According to DFT (r2SCAN), Na2Rh12Si7 (No. 174) has a spin polarization P of the electric current (P < 0 for minority spin) of 0.00 %, an ωp,min over all directions of 1.70 eV, a plasma frequency maximized over polarization directions of 1.74 eV, a ρλ product of 34.3 10⁻¹⁶ Ω m², a resistivity times electron mean free path along the axis where the product is smallest of 33.7 10⁻¹⁶ Ω m² and a ρλ figure of merit along the least favorable axis of 34.6 10⁻¹⁶ Ω m².

At the DFT (r2SCAN) level, Co2Al5 (No. 194) shows a spin polarization P of the electric current (P < 0 for minority spin) of 0.00 %, an ωp,min over all directions of 1.77 eV, a plasma frequency maximized over polarization directions of 2.47 eV, a ρλ product of 46.3 10⁻¹⁶ Ω m², a resistivity times electron mean free path along the axis where the product is smallest of 39.9 10⁻¹⁶ Ω m² and a ρλ figure of merit along the least favorable axis of 67.8 10⁻¹⁶ Ω m².

At the DFT (r2SCAN) level, Er2OsAl3 (No. 194) shows a spin polarization P of the electric current (P < 0 for minority spin) of 0.00 %, an ωp,min over all directions of 2.48 eV, a plasma frequency maximized over polarization directions of 2.61 eV, a ρλ product of 24.3 10⁻¹⁶ Ω m², a resistivity times electron mean free path along the axis where the product is smallest of 23.0 10⁻¹⁶ Ω m² and a ρλ figure of merit along the least favorable axis of 27.5 10⁻¹⁶ Ω m².

According to DFT (r2SCAN), Zr2CuAl5 (No. 123) has a spin polarization P of the electric current (P < 0 for minority spin) of 0.00 %, an ωp,min over all directions of 4.83 eV, a plasma frequency maximized over polarization directions of 5.23 eV, a ρλ product of 17.1 10⁻¹⁶ Ω m², a resistivity times electron mean free path along the axis where the product is smallest of 16.3 10⁻¹⁶ Ω m² and a ρλ figure of merit along the least favorable axis of 17.5 10⁻¹⁶ Ω m².

At the DFT (r2SCAN) level, Y3RuCu2 (No. 123) shows a spin polarization P of the electric current (P < 0 for minority spin) of 0.00 %, an ωp,min over all directions of 4.53 eV, a plasma frequency maximized over polarization directions of 4.77 eV, a ρλ product of 13.3 10⁻¹⁶ Ω m², a resistivity times electron mean free path along the axis where the product is smallest of 13.1 10⁻¹⁶ Ω m² and a ρλ figure of merit along the least favorable axis of 13.7 10⁻¹⁶ Ω m².

At the DFT (r2SCAN) level, ZrFeAl (Amm2) shows a spin polarization P of the electric current (P < 0 for minority spin) of 3 %, an ωp,min over all directions of 2.25 eV, a plasma frequency maximized over polarization directions of 2.48 eV, a ρλ product of 22.3 10⁻¹⁶ Ω m², a resistivity times electron mean free path along the axis where the product is smallest of 20.1 10⁻¹⁶ Ω m² and a ρλ figure of merit along the least favorable axis of 26.2 10⁻¹⁶ Ω m².

According to DFT (r2SCAN), Lu2ScNi9 (No. 160) has a spin polarization P of the electric current (P < 0 for minority spin) of 3 %, an ωp,min over all directions of 2.48 eV, a plasma frequency maximized over polarization directions of 3.14 eV, a ρλ product of 15.9 10⁻¹⁶ Ω m², a resistivity times electron mean free path along the axis where the product is smallest of 14.7 10⁻¹⁶ Ω m² and a ρλ figure of merit along the least favorable axis of 19.1 10⁻¹⁶ Ω m².

According to DFT (r2SCAN), NiBe (nickel beryllide) (No. 221) has a spin polarization P of the electric current (P < 0 for minority spin) of 0.00 %, an ωp,min over all directions of 6.59 eV, a plasma frequency maximized over polarization directions of 6.59 eV, a ρλ product of 7.5 10⁻¹⁶ Ω m², a resistivity times electron mean free path along the axis where the product is smallest of 7.5 10⁻¹⁶ Ω m² and a ρλ figure of merit along the least favorable axis of 7.5 10⁻¹⁶ Ω m².

At the DFT (r2SCAN) level, ScNiGe (No. 62) shows a spin polarization P of the electric current (P < 0 for minority spin) of 0.00 %, an ωp,min over all directions of 2.82 eV, a plasma frequency maximized over polarization directions of 4.45 eV, a ρλ product of 16.9 10⁻¹⁶ Ω m², a resistivity times electron mean free path along the axis where the product is smallest of 10.6 10⁻¹⁶ Ω m² and a ρλ figure of merit along the least favorable axis of 30.7 10⁻¹⁶ Ω m².

At the DFT (r2SCAN) level, LiIr3 (Imm2) shows a spin polarization P of the electric current (P < 0 for minority spin) of 0.00 %, an ωp,min over all directions of 4.78 eV, a plasma frequency maximized over polarization directions of 7.77 eV, a ρλ product of 7.7 10⁻¹⁶ Ω m², a resistivity times electron mean free path along the axis where the product is smallest of 5.5 10⁻¹⁶ Ω m² and a ρλ figure of merit along the least favorable axis of 11.0 10⁻¹⁶ Ω m².

At the DFT (r2SCAN) level, Co5Al3 (No. 65) shows a spin polarization P of the electric current (P < 0 for minority spin) of 99 %, an ωp,min over all directions of 4.34 eV, a plasma frequency maximized over polarization directions of 4.97 eV, a ρλ product of 16.1 10⁻¹⁶ Ω m², a resistivity times electron mean free path along the axis where the product is smallest of 14.8 10⁻¹⁶ Ω m² and a ρλ figure of merit along the least favorable axis of 18.3 10⁻¹⁶ Ω m².

At the DFT (r2SCAN) level, Cr3Ni12Zn (P4/mmm) shows a spin polarization P of the electric current (P < 0 for minority spin) of 15 %, an ωp,min over all directions of 2.60 eV, a plasma frequency maximized over polarization directions of 3.74 eV, a ρλ product of 11.1 10⁻¹⁶ Ω m², a resistivity times electron mean free path along the axis where the product is smallest of 9.5 10⁻¹⁶ Ω m² and a ρλ figure of merit along the least favorable axis of 16.4 10⁻¹⁶ Ω m².